r2SCAN meta-GGA run on lead yttrium oxide Pb2Y2O7 (Fd-3m, cubic) finished: net moment = 0.0 μB/atom
r2SCAN meta-GGA run on AgThPO (R-3m, rhombohedral) finished: net moment = 0.0 μB/atom
r2SCAN+U run on titanium oxide Ti8O13 (R-3, rhombohedral) finished: net moment = 0.0 μB/atom
HSE06 hybrid DFT run on titanium vanadium oxide TiVO4 (Pma2, orthorhombic) (remark: the magnetic order is undecided) finished: net moment = 0.2 μB/atom
r2SCANh run on Zn15SrSeS15 (Pc, monoclinic) finished: net moment = 0.0 μB/atom
r2SCAN meta-GGA run on Ga3ScBi4Ba8O24 (I4/mmm, tetragonal) finished: net moment = 0.0 μB/atom
r2SCAN+U+rVV10 run on La2CuO4 (Cmce) finished: net moment = 0.0 μB/atom
r2SCANh run on AgIn8GaAl6O24 (P3m1) finished: net moment = 0.0 μB/atom